[detailed balance with unit sticking on r2SCAN+rVV10//rev-vdW-DF2] CH4/ε-TaN(10-11) (N-terminated surface) (remark: the same calculation in rev-vdW-DF2 missed its lab check on binding energies): log10(kd/s⁻¹) for desorption at 200 °C = 9.0, log10(kd/s⁻¹) for desorption at 300 °C = 9.9, log10(kd/s⁻¹) for desorption at 400 °C = 10.4
[rev-vdW-DF2] CHCOH adsorbed on Ir(211) (remark: this method missed its lab check on binding energies): harmonic Gibbs free energy of adsorption at 10 Pa and 200 °C = -2.65 eV, harmonic Gibbs free energy of adsorption at 10 Pa and 300 °C = -2.36 eV, harmonic Gibbs free energy of adsorption at 10 Pa and 400 °C = -2.08 eV
[r2SCAN + spin-orbit coupling + Boltzmann transport with a constant mean free path] Heusler ScPd2In (space group Fm-3m), r2SCAN structure (remark: the same calculation in r2SCAN missed its lab check; the lattice has imaginary phonons at 295 K in one or more functionals): ordinary Hall coefficient for ωcτ ≪ 1 at 295 K (RH < 0 for electrons) = 0.984 ×10⁻¹⁰ m³/C
[LAK on r2SCAN geometries] Ga2O3 with an amorphous structure, O atom (bonded to 3 Ga at 1.85 to 1.98 Å) (the higher in coupling of 2 such), sample 3, generated by quenching, no defect introduced (remark: such values missed their lab check; a learned potential made the glass): ¹⁷O C_Q = 3.60 MHz
[DFT (r2SCAN)] diamond cubic Si (space group Fd-3m, no. 227), aluminum–hydrogen complex (Al_Si–H_i), charge 0, Cs symmetry, local vibrational mode: the 2nd highest of 2 (remark: less sure, as it changed much in a smaller cell): harmonic frequency ω = 762 cm⁻¹, harmonic frequency with the defect's H replaced by D = 591 cm⁻¹, ω_harm (²⁸Si → ³⁰Si at one Si 1.51 Å from defect H) = 760 cm⁻¹
[HSE06 ΔSCF on r2SCAN+rVV10 geometries] (101) face of alpha-cristobalite SiO2 carrying 4.9 hydroxyls per square nanometre as single silanols, O atom (in C9H24HfN3O3; bonded to H and O) of the adsorbed product of the step O-Hf(NEtMe)3* + O3 → O-Hf(NEtMe)2(NMeCHMe-OOOH)* (earlier: Hf(NEtMe)4 binds at O-H and loses NEtMe as HNEtMe), surface coverage 0.61 nm⁻² (remark: not checked against measurements; the product may have lower forms; less sure, as electrons probably drifted into a level that the hole pulls down): O 1s binding energy shift relative to O bonded to O in gas-phase O3 = -1.75 eV
[r2SCAN on HSE06 geometries] wurtzite AlN (space group P6_3mc, no. 186), carbon atom occupying a nitrogen lattice site, charge +2, spin 1/2, about Cs symmetry, nucleus: Al with 4 N at 1.88 to 1.91 Å, 4.96 Å from the atom with the most spin, mean of 2 alike (remark: this charge is never the stable one; the ground state is unsure; the isotropic part lacks core polarization): a_iso(²⁷Al) = 7.43 MHz, ²⁷Al dipolar hyperfine coupling b (A∥ = a_iso + 2b) = 1.31 MHz
[LAK ΔSCF on r2SCAN geometries] amorphous In-Ga oxide (In:Ga = 3:1), In atom (with a share of the trapped electrons; neighbours O at 2.11, 2.13, 2.23, 2.31 and 2.38 Å; nearest metal Ga at 2.78 Å; 1.95 Å from the defect) at an O vacancy (charge 0; the missing O was bonded to 2 In and 1 Ga; nearest metals Ga at 1.6 Å, In at 2.0 Å, In at 2.6 Å, In at 2.9 Å and In at 3.7 Å) (remark: not checked against measurements; a learned potential made the glass): In 3d core-level shift (CLS) from the mean In binding energy in the pristine film = -0.33 eV
[r2SCAN+rVV10] bare (111)-oriented platinum surface, C atom (in C10H9Ru; bonded to 2 C and Ru, and to Pt of the surface) of the adsorbed product of the step RuCp2 → C10H9Ru* + H* (RuCp2 dissociates at a C-H bond of a ring), surface coverage 0.94 nm⁻² (remark: the program warned about the relaxation's electronic state; the product may have lower forms): C-C bond distance = 1.44 angstrom, bond distance R(C–Ru) = 2.32 angstrom, length of the C-Pt bond to the substrate = 1.95 angstrom, z coordinate relative to the highest non-hydrogen atom of the slab without adsorbate = 2.1 angstrom
[r2SCAN+rVV10] single Cu adatom on one layer of pseudomorphic Pd on Ru(0001) (remark: not checked against measurements; the added element's arrangement is assumed): lowest hopping diffusion barrier = 0.099 eV
[transition-state theory on HSE06-D3(BJ)//r2SCAN+rVV10] amorphous Ta2O5 film surface with an areal OH density of 4.7/nm², reaction O-H* + MoOF4 → O-MoOF3* + HF, 1.27 nm² supercell, gas pressure 10 Pa (remark: r2SCAN+rVV10 missed its lab check on sticking probabilities; a lower path may exist; a proton moves first, over the path's highest saddle; one patch of a glass that a learned potential made; the slab has a lower form; with estimated vibrations): log10(k_−1/s⁻¹) for the reverse step at 250 °C = 6.7, decadic logarithm of the reaction probability per incident molecule at 250 °C = 0.0
[r2SCAN+rVV10] amorphous InGaZnO4 with 6.9 OH per nm², reaction O-Ga(NMe2)2* + H2O → O-Ga(NMe2)(OH)* + HNMe2 (co-reactant's ligand exchange; following O-H* + Ga(NMe2)3 → O-Ga(NMe2)2* + HNMe2; the grafted Ga is bonded to one O and one OH of the surface), 1.16 nm² cell (remark: not checked against measurements; one patch of a glass that a learned potential made): adsorption energy prior to reaction, negative for binding = -0.68 eV, energy of the separated products relative to the separated reactants = -0.39 eV, reaction energy from separated reactants to adsorbed products, before desorption = -0.52 eV, energy cost of desorbing the gaseous product from the surface = 0.14 eV
[HSE06 on r2SCAN+rVV10 geometries] polar orthorhombic (Pca21) ZrO2 with La on 3.12% of the cation sites and Ta on 3.12% of the cation sites, stress-free, one quasi-random Zr30LaTaO64 cell, uniform polarization reversal with the polar and spacer layers swapping roles (remark: the band's highest image may be no saddle; another path to the same state is lower): computed band gap Eg (at the transition state) = 5.78 eV
[LAK on r2SCAN geometries] amorphous In-Ga-Zn oxide (In:Ga:Zn = 2:1:1), O atom (bonded to 3 In and 1 Ga; to 2 In and 1 Ga without the defect; 2.83 Å from the defect) at interstitial H (charge -1; as H on metal; nearest metals Ga at 1.6 Å, In at 2.1 Å, Ga at 2.9 Å, Ga at 3.3 Å and Ga at 3.7 Å) (remark: such values missed their lab check; a learned potential made the glass; usually not the lowest form at this charge; includes a lasting rearrangement of the glass): ¹⁷O C_Q = 3.04 MHz
[LAK on r2SCAN+rVV10 geometries] 2H-phase MoSe2 (P63/mmc) with 2% V-for-Mo substitution (dopant concentration 3.2×10²⁰ cm⁻³), periodically doped bulk layered solid, neutral dopants, cell held at the pristine r2SCAN+rVV10 size and shape, no spin-orbit interaction (remark: the same calculation in HSE06 missed its lab check): optical effective mass of holes m*_opt = 0.994 m_e, ωp (unscreened) = 0.669 eV
[r2SCAN-D4//ωB97X-D3(BJ)] formation of the CHF2⁺/CH3⁻ ion pair in electron collisions with free CH3CHF2 molecules, parent molecule: 1,1-difluoroethane (remark: not checked against measurements): thermochemical threshold at 0 K = 12.72 eV
[ωB97M-V/SMD//B3LYP-D4] aqueous cleavage of the Si-H bond of Si(OSiH3)3-H (a cluster model of silicon's native oxide) by acid hydrolysis with H3O⁺, microsolvated by 3 extra waters, 1 mol/L etchant, associative route (remark: this method missed its lab check; probably too high, as the hydronium must stay beside the bond): largest free energy barrier at 25 °C measured from the reactants or any preceding minimum = 141.2 kJ/mol, log10 of the per-bond transition state theory rate in s⁻¹ at 25 °C in 1 M etchant = -11.9, log10 k_Eyring (second order, per bond, k in L mol⁻¹ s⁻¹, dilute limit, 25 °C) = -11.9
[r2SCAN+rVV10] Ta(NtBu)(NEt2)3 adsorbed on bare bixbyite Y2O3(111), non-dissociative adsorption, θ = 0.52 nm⁻²: d_min(N_ads-Y_surf) = 2.51 angstrom, d_min(Ta_ads-O_surf) = 2.19 angstrom, largest Δd(Ta-N) on adsorption = 0.185 angstrom, largest Δd(C-H) on adsorption = 0.022 angstrom, largest Δd(C-N) on adsorption = 0.022 angstrom
[scalar-relativistic ωB97M-V] two-atom system of uncharged P and Br in free space, pair energy minus the sum of the isolated-atom energies, lowest state found (remark: not checked against measurements): E_int at R = 0.5 Å = 1069.5 eV, E_int at R = 0.6 Å = 598.7 eV, E_int at R = 0.7 Å = 354.5 eV, E_int at R = 0.8 Å = 224.5 eV, E_int at R = 0.9 Å = 148.7 eV, E_int at R = 1 Å = 99.91 eV
[r2SCAN+rVV10] interfacial Mn in a coherent heterostructure of Cu(111) and two h-BN layers, substitution at the most compressed Cu site, coverage one solute per 0.66 nm², 1 and 1 surface cells matched, relative rotation 0°, BN strained 0.7% and 0.7% (remark: not checked against measurements; an idealized interface, with no sites tried inside the BN): dopant or impurity segregation energy, bulk Cu substitutional site as zero (negative if trapped) = 0.00 eV
[transition-state theory on rev-vdW-DF2//r2SCAN+rVV10] amorphous Al2O3 film surface with an areal OH density of 7.2/nm², reaction O-H* + MoCl5 → O-MoCl4* + HCl at a full inhibitor layer of acetic acid (bound by AcOH + OH* → C2H3O2* + H2O; 5.4 per nm²), less one molecule per cell,, 1.11 nm² supercell, gas pressure 10 Pa (remark: not checked against measurements; a surface atom is drawn up, over an unknown barrier; from a constrained structure, not a true saddle; one patch of a glass that a learned potential made; the reference layer relaxed to a lower form; the slab has a lower form; the top may be a constrained point on the way into the layer; with estimated vibrations): base-10 logarithm of the per-site net rate in s⁻¹ at 250 °C, assuming no competing reactions = -17.1, base-10 logarithm of the per-site net rate in s⁻¹ at 400 °C, assuming no competing reactions = -13.9, base-10 logarithm of the per-site net rate in s⁻¹ at 550 °C, assuming no competing reactions = -11.8
[r2SCAN+rVV10] bilayer of α-In2Se3 (fourfold side down) on α-In2Se3 (fourfold side up) in AcBbA CbBaC stacking, atomic planes listed from the bottom, A/B/C for anions and a/b/c for cations (remark: not checked against measurements): energy relative to AcBbA BaAcB stacking = -0.95 meV per unit cell, vertical distance between the nearest atomic planes of adjacent layers = 3.100 angstrom, interlayer shear mode (SM) frequency for rigid layers = 12.3 cm⁻¹, layer-breathing phonon frequency with the layers treated as rigid = 20.1 cm⁻¹
[B2GP-PLYP-D3(BJ)//ωB97X-D3(BJ)] the gas-phase dissociative ionization e⁻ + B(SiH3)Cl2 → B(SiH3)Cl⁺ + Cl + 2 e⁻ (remark: not checked against measurements): thermochemical threshold at 0 K = 11.82 eV
[r2SCAN+rVV10] hydroxylated (-111) surface of monoclinic HfO2 (2.3 μ1-OH and 2.3 bridging OH per nm²) with 1.5 HF per nm² adsorbed, removal of one surface atom as H2O(g), 1.31 nm² supercell (remark: not checked against measurements; an upper bound): energy of removal at the most favourable site found, using surface ligands where any are needed = 1.33 eV